- C8H13CdCl2N5O4 (P-1): r2SCAN+rVV10 shortest O–H bond length 0.97 angstrom, shortest N–H bond length 1.01 angstrom, shortest C–H bond length 1.08 angstrom, shortest C–O bond length 1.25 angstrom, shortest C–N bond length 1.31 angstrom, shortest Cd–O bond length 2.30 angstrom
- ordered Sr0.5Ca0.5Pd (Fm-3m): DFT-r2SCAN shortest Ca–Pd bond length 3.13 angstrom, shortest Sr–Pd bond length 3.13 angstrom
- Hf2AuSi2 (P4/mbm): DFT-r2SCAN nearest-neighbour Si–Si distance 2.32 angstrom, shortest Au–Si bond length 2.62 angstrom, shortest Hf–Si bond length 2.69 angstrom
- Ba2Sr3Ga2 (C2/m): DFT-r2SCAN shortest Sr–Ga bond length 3.32 angstrom, shortest Ba–Ga bond length 3.37 angstrom
- VNiAs2 (Pnma): DFT-r2SCAN shortest Ni–As bond length 2.35 angstrom, shortest V–As bond length 2.50 angstrom
- PtAgIn4 (P4/mmm): DFT-r2SCAN shortest Pt–In bond length 2.78 angstrom, shortest Ag–In bond length 2.84 angstrom
- α-Zn2P2O7: DFT-r2SCAN shortest P–O bond length 1.49 angstrom, shortest Zn–O bond length 1.94 angstrom
- Mg2Ir5ZnB2 (P4/mbm): DFT-r2SCAN shortest Ir–B bond length 2.15 angstrom, shortest Ir–Zn bond length 2.58 angstrom, shortest Mg–B bond length 2.61 angstrom
- La2AlSe (Cmcm): r2SCAN+rVV10 nearest-neighbour Al–Al distance 2.71 angstrom, shortest La–Se bond length 3.01 angstrom
- BaAuSnTe3 (P21/m): r2SCAN+rVV10 shortest Au–Te bond length 2.70 angstrom, shortest Sn–Te bond length 3.00 angstrom, shortest Ba–Au bond length 3.39 angstrom
- V4SbSe8 (I-4m2): DFT-r2SCAN shortest V–Se bond length 2.42 angstrom, shortest Sb–Se bond length 2.64 angstrom
- Cu(BF4)2 (C2/m): r2SCAN+rVV10 shortest B–F bond length 1.34 angstrom, shortest Cu–F bond length 1.94 angstrom
- Ca5Cu (P4/mmm): DFT-r2SCAN shortest Ca–Cu bond length 3.12 angstrom, nearest-neighbour Ca–Ca distance 3.37 angstrom
- SrNi2Al9 (P6/mmm): DFT-r2SCAN shortest Ni–Al bond length 2.27 angstrom, shortest Sr–Al bond length 3.50 angstrom
- NiGa (P6/mmm): DFT-r2SCAN shortest Ni–Ga bond length 2.44 angstrom
- Na2Mn2Br7 (C2/m): r2SCAN+U+rVV10 shortest Mn–Br bond length 2.47 angstrom, shortest Na–Br bond length 2.86 angstrom
- Ba3AgTe2O9 (P-3m1): DFT-r2SCAN shortest Te–O bond length 1.91 angstrom, shortest Ag–O bond length 2.32 angstrom, shortest Ba–O bond length 2.93 angstrom
- GdRu4Sn6 (I-42m): DFT-r2SCAN shortest Ru–Sn bond length 2.58 angstrom, shortest Gd–Ru bond length 3.26 angstrom
- PrIr3B2 (P6/mmm): DFT-r2SCAN shortest Ir–B bond length 2.23 angstrom, nearest-neighbour Pr–Pr distance 3.10 angstrom
- Sr2Pd4CuSb3 (P-4m2): DFT-r2SCAN shortest Pd–Cu bond length 2.61 angstrom, shortest Pd–Sb bond length 2.61 angstrom, shortest Sr–Cu bond length 3.46 angstrom
- Mg3Ga2Al (Ibam): DFT-r2SCAN shortest Ga–Al bond length 2.68 angstrom, shortest Mg–Ga bond length 2.74 angstrom
- AcNBr (C2/m): r2SCAN+rVV10 nearest-neighbour N–N distance 1.44 angstrom, shortest Ac–N bond length 2.46 angstrom, shortest Ac–Br bond length 3.14 angstrom
- Zr3NiRhCuAl3 (P-6): DFT-r2SCAN shortest Ni–Al bond length 2.45 angstrom, shortest Cu–Al bond length 2.67 angstrom, shortest Rh–Al bond length 2.71 angstrom, shortest Zr–Rh bond length 2.74 angstrom
- Ti2Pt9Cu (P4/mmm): DFT-r2SCAN shortest Ti–Pt bond length 2.68 angstrom, nearest-neighbour Pt–Pt distance 2.75 angstrom, shortest Pt–Cu bond length 2.76 angstrom